* MgCdSSe in P3m1, neutral Se on the S site, 36-atom supercell: DFT-HSE06 computed maximum bandgap in the neighbourhood of the Fermi energy 2.494 eV, computed E_gap (HOMO-LUMO) 2.494 eV
* Mg4SnSi3N8 in C2, neutral Mg vacancy (site 3 of 3), 32-atom supercell: DFT-PBE average outward breathing displacement of the defect's nearest neighbours 0.092 Å, largest atomic shift in the host crystal 0.140 Å
* Sc3InAl2N6 in Cm: DFT-PBEsol V/N 10 Å³ per atom
* A-type scandia, N on the O site (6-fold site), N doping level: 5.56%: DFT (LDA) net μ_spin per cell 0.999 Bohr magnetons, largest local magnetic moment (spin contribution) 0.445 Bohr magnetons
* MgInAl2Si2 in Pmn2_1: DFT-r2SCAN density of electronic states g(E) within roughly 0.4 eV on either side of the Fermi level 0.311 states/eV per atom
* Fe2RhCo in P4/mmm, (110) surface, 4.1 Å film: DFT-PBEsol workfunction 4.9 eV
* rhombohedral Al4C3 in R-3m: PET-MAD-S 1.6+D3(BJ) (machine-learned potential) heat of formation -0.2 eV/atom; vs measured: formation enthalpy = -209.2 kJ/mol, or -0.3097 eV/atom (hexagonal, 298 K)
* WMoS2Se2 in P-6m2, neutral Mo vacancy, under -1.5% of biaxial strain in the (0001) plane (on the ordered crystal's own axes), 24-atom cell: PBE+D3(BJ) average outward breathing displacement of the defect's nearest neighbours -0.101 Å, largest atomic shift in the host crystal 0.104 Å